First-principles data

scalar-relativistic r2SCAN predicts that a free pair of neutral selenium and krypton atoms (ΔE = E_pair − ΣE_atom, lowest electronic state identified) (remark: not checked against measurements) has an interaction energy at a separation of 0.7 Å of 617.4 eV, an interaction energy at a separation of 0.8 Å of 371.6 eV, an interaction energy at a separation of 0.9 Å of 237.4 eV, an interaction energy at a separation of 1 Å of 157.1 eV, an interaction energy at a separation of 1.1 Å of 105.5 eV and an interaction energy at a separation of 1.2 Å of 70.90 eV.
HSE06 (partly with r2SCAN force constants) + T-matrix and Boltzmann transport gives a substitutional Er impurity at the Ga site in indium gallium zinc oxide [R3m] (ordered model, charge q = 0, n_def = 1×10²⁰ cm⁻³) (remark: the same calculation in r2SCAN missed its lab check; the real, disordered material conducts heat much less well) a mean inverse phonon lifetime at 0.5 THz from the defect mass difference alone of 0.011 ns⁻¹, a mean inverse phonon lifetime at 1 THz from the defect mass difference alone of 0.18 ns⁻¹, a mean inverse phonon lifetime at 1.5 THz from the defect mass difference alone of 1.1 ns⁻¹, a mean inverse phonon lifetime at 2 THz from the defect mass difference alone of 4.4 ns⁻¹, a mean inverse phonon lifetime at 3 THz from the defect mass difference alone of 9.0 ns⁻¹ and a mean inverse phonon lifetime at 4 THz from the defect mass difference alone of 46 ns⁻¹.
LAK on r2SCAN geometries gives an O atom (bonded to 1 In and 2 Ga at 1.84 to 2.46 Å) in amorphous 1:4:1 indium-gallium-zinc oxide (pristine structure from quench run 1) (remark: such values missed their lab check; a learned potential made the glass) a ¹⁷O C_Q of -3.34 MHz.
scalar-relativistic r2SCAN gives a free pair of neutral yttrium and antimony atoms (lowest electronic state identified) a highest occupied molecular orbital energy at a separation of 0.3 Å of -4.20 eV, a highest occupied molecular orbital energy at a separation of 0.35 Å of -4.49 eV, a highest occupied molecular orbital energy at a separation of 0.4 Å of -3.63 eV, a highest occupied molecular orbital energy at a separation of 0.45 Å of -4.04 eV, a highest occupied molecular orbital energy at a separation of 0.5 Å of -4.73 eV and a highest occupied molecular orbital energy at a separation of 0.6 Å of -4.41 eV.